Computed values

Calculations on Sr4PdAu2 (Cm) with DFT (r2SCAN) yield an unscreened plasma frequency of 2.46 eV, a √⟨v_F²⟩ of 3.66 ×10⁵ m/s, an interconnect figure of merit ρλ of 31.9 ×10⁻¹⁶ Ω m², a minimum plasma energy ħω_p of 2.34 eV, a largest intraband plasma frequency of 2.59 eV and a product of resistivity and electron mean free path along the most favourable axis of 30.1 ×10⁻¹⁶ Ω m².